Within transition-state theory on rev-vdW-DF2//r²SCAN+rVV10 (no better than guessing on published processes), the initial uptake of bis(ethylcyclopentadienyl)ruthenium with no inhibitor on clean Ir(111) vs. SiOCH modelled as methylated a-SiO2 with 2.8 Si-CH3/nm² and 1.4 OH/nm² (10 Pa precursor partial pressure) (remark: this method missed its lab check on sticking probabilities; first steps on ideal surfaces, not a film's selectivity; one patch of a glass that a learned potential made; the limits are for a further step that takes 1 s or no time; the slab may have a lower form; this approach missed its lab check on selectivity; uptake on Ir(111) may be too high; uptake on SiOCH may be too high) is found to have a lower limit of log10 of the uptake rate on Ir(111) over that on SiOCH (150 °C) of 19.1 and a upper limit of log10 of the uptake rate on Ir(111) over that on SiOCH (150 °C) of 22.0.